Simulation summary

We ran LAK on r²SCAN geometries on an In atom (neighbours O at 2.10, 2.10, 2.10, 2.21 and 2.35 Å; H at 2.28 Å; nearest metal Ga at 2.96 Å; 2.28 Å from the defect) at an O vacancy holding two H (charge +1; as two H on metals; the missing O was bonded to 2 In and 1 Ga; nearest metals Ga at 1.7 Å, In at 2.0 Å, In at 2.4 Å, Ga at 3.3 Å and Zn at 3.9 Å) in low-density amorphous InGaZnO4 (4.75 g/cm³) (remark: a learned potential made the glass; the structure isn't a minimum in HSE06; the isotropic part lacks core polarization; this form is never the stable one in HSE06) and found that its isotropic ¹¹⁵In hyperfine coupling is -145 MHz, its principal ¹¹⁵In hyperfine value (smallest in size) is -136 MHz, its principal ¹¹⁵In hyperfine value (middle in size) is -147 MHz and its principal ¹¹⁵In hyperfine value (largest in size) is -151 MHz.